First-principles data

With r²SCAN, we obtain for SrCaAlTaO6 (space group F-43m) a calculated E_gap of 4.16 eV. Calculations on TlHf9TaO21 (space group P-1) with r²SCAN yield a G-modulus of 71 GPa and a Young's modulus (Y) of 180 GPa. With r²SCAN+rVV10, we obtain for a neutral vacant Te site (VTe) in BaPbTe2 (space group R-3m) a net magnetic moment of the vacancy supercell relative to the pristine supercell of 0.00 μ_B. With r²SCAN+rVV10, we obtain for AgAuSe2 (space group C2/m) a ρ of 8.61 g/cm^3, a decomposition energy (negative if stable) of -5 meV per atom, an E_coh of 3.18 eV atom⁻¹ and a DOS at E_F of 0.14 per eV per atom.